DFT results

| Formula | Symmetry | Method | Result |
|---|---|---|---|
| rhombohedral Cd1 F6 Pu1 | R3̄m | r2SCAN+U | NN Pu–F separation 2.16 Å; NN Cd–F separation 2.22 Å |
| trigonal Ca1 Cl6 Cs1 U1 | P3̄1c | r2SCAN+U | net spin moment 0.33 μB/atom |
| AgB3O5 | Pna21 | DFT-r2SCAN | V/N 10.2 Å^3/atom |
| YCu2AlSi | I4mm | DFT-r2SCAN | plasma frequency 5.93 eV; square root of the mean-square Fermi velocity 8.53 ×10⁵ m/s; ρ·λ 12.3 ×10⁻¹⁶ Ω m²; ωp,min 5.45 eV; highest plasma frequency ωp in any direction 6.79 eV; electrical resistivity times electron mean free path (ρ·λ) for transport along the best axis 9.65 ×10⁻¹⁶ Ω m² |
| Pd5AgBi2 | I4/mmm | DFT-r2SCAN | average QTAIM charge of Pd -0.24 e; average QTAIM charge of Ag 0.09 e; average QTAIM charge of Bi 0.55 e |
| cubic Mg1 Rh2 Y1 | Fm3̄m | DFT-r2SCAN | ratio of absorption cross-section to particle volume for a small sphere suspended in water at wavelengths of 400 to 700 nm 24 μm²/μm³; ratio of absorption cross-section to particle volume for a small sphere suspended in water at wavelengths of 700 to 1350 nm 5.2 μm²/μm³ |
| hexagonal Hf1 Nb1 Ni6 | P6̄m2 | DFT-r2SCAN | ε1 at 633 nm 11; dielectric loss factor ε″ at 633 nm wavelength 40 |
| orthorhombic Ga2 Sn1 Ta5 | Fmmm | DFT-r2SCAN | ratio of absorption cross-section to particle volume for a small sphere suspended in water at wavelengths of 400 to 700 nm 12 μm²/μm³; ratio of absorption cross-section to particle volume for a small sphere suspended in water at wavelengths of 700 to 1350 nm 4.8 μm²/μm³ |
| BaAg2CuF6 | P21/c | r2SCAN+U | V/N 15.6 Å^3/atom |
| cubic Ag1 Zr3 | Pm3̄n | DFT-r2SCAN | formation energy per atom -0.01 eV/atom |
| triclinic C₁₀H₁₃NO₃ | P1̄ | r2SCAN+rVV10 | avg. Bader vol. (C) 8.6 Å³; avg. Bader vol. (H) 6.3 Å³; avg. Bader vol. (O) 16.3 Å³; avg. Bader vol. (N) 13.0 Å³ |
| triclinic Bi1 Cd1 Sb1 | P1̄ | r2SCAN+rVV10 | Vzz at the Cd nucleus -16.7 ×10²¹ V/m²; Cd-site field-gradient asymmetry parameter 0.48; Vzz at the Bi nucleus 33.6 ×10²¹ V/m²; Bi-site field-gradient asymmetry parameter 0.89; modulus of the bismuth nuclear quadrupole coupling e²Qq/h 342 MHz; position of the highest-frequency peak in the bismuth NQR spectrum 53.3 MHz |
| monoclinic Br8 Pb3 Rb2 | C2/m | r2SCAN+rVV10 | formation energy per atom -1.32 eV/atom |
| tetragonal Sb1 Sn3 Te4 | I4/mmm | r2SCAN+rVV10 | reflectance (λ = 450 nm) 75 %; reflectance (λ = 550 nm) 73 %; reflectance (λ = 633 nm) 78 %; reflectance (λ = 650 nm) 77 % |
| trigonal F6 Nb1 Rb2 | P3̄m1 | DFT-r2SCAN | bulk elastic modulus 30 GPa |
| Sr2PdGa2 | C2/m | DFT-r2SCAN | imaginary dielectric function ε2 (interband only) at 3 eV 6.3; imaginary dielectric function ε2 (interband only) at 5 eV 3.4 |
| monoclinic As3 Sc1 Zr2 | C2/m | DFT-r2SCAN | Sc 3d PDOS at EF (states/eV/Sc atom) 0.41; Zr 4d PDOS at EF (states/eV/Zr atom) 0.67; As 4s PDOS at EF (states/eV/As atom) 0.003; As 4p PDOS at EF (states/eV/As atom) 0.078 |
| Ca3InN3 | P63/m | DFT-r2SCAN | average QTAIM charge of Ca 1.45 e; average QTAIM charge of In 0.98 e; average QTAIM charge of N -1.78 e |
| Ho3CuSnS7 | P63 | DFT-r2SCAN | bulk-to-shear modulus ratio 2.11; longitudinal sound velocity vL 4.28 km s⁻¹; shear wave velocity 2.31 km s⁻¹; vm 2.57 km s⁻¹; Debye temperature TD 278 K; minimum lattice thermal conductivity 0.65 W/m·K |
| Ca3Ag2In | Cmmm | DFT-r2SCAN | plasma frequency 4.29 eV; square root of the mean-square Fermi velocity 6.20 ×10⁵ m/s; ρ·λ 18.2 ×10⁻¹⁶ Ω m²; ωp,min 3.58 eV; highest plasma frequency ωp in any direction 5.30 eV; electrical resistivity times electron mean free path (ρ·λ) for transport along the best axis 12.8 ×10⁻¹⁶ Ω m² |
| monoclinic Mn2 O9 Sr3 V1 | P2/c | r2SCAN+U | hole effective mass mh* at 9° from [001] 0.85 m_e; effective mass of holes in the b direction 1.9 m_e; hole effective mass at 9° from the a* axis 4.2 m_e |
| AuBi | Cmcm | DFT-r2SCAN | unscreened free-carrier plasma energy ħω_p 7.70 eV; smallest principal Drude plasma energy ħω_p 7.11 eV; lowest-energy plasmon 10.24 eV; localised surface plasmon Q factor (−ε1/ε2) for 633 nm light 0.65; total solar absorptance of an opaque surface 27 %; visible light transmittance of a 10 nm film 20 % |
| monoclinic Cl6 K2 Na1 Y1 | P2₁/c | r2SCAN+rVV10 | calculated band gap 5.91 eV |
| monoclinic C1 P1 Sc4 Se2 | P2/m | DFT-r2SCAN | Sc 3d PDOS at EF (states/eV/Sc atom) 0.45; C 2p PDOS at EF (states/eV/C atom) 0.052; P 3p PDOS at EF (states/eV/P atom) 0.049; Se 4p PDOS at EF (states/eV/Se atom) 0.055 |